Computed values

## a-InGaZnO₄ cooled at a rate of 3 × 10¹² K/s, In atom (neighbours O at 1.98, 2.05, 2.06, 2.25 and 2.32 Å; nearest metal Zn at 2.91 Å), undefected host, quenched structure no. 3
r²SCAN results
remark: not checked against measurements; a learned potential made the glass
initial-state In 1s core-level shift (CLS) from the mean In binding energy in the defect-free film: -0.35 eV